Simulation summary

* Sr₄AlGaTe₈ [Pm, No. 6]: HSE06 (remark: doubtful: it includes the strain energy of another functional's geometry) E_mix (ref. Sr₂GaTe₄ and Sr₂AlTe₄, both P21/m) 0.041 meV atom⁻¹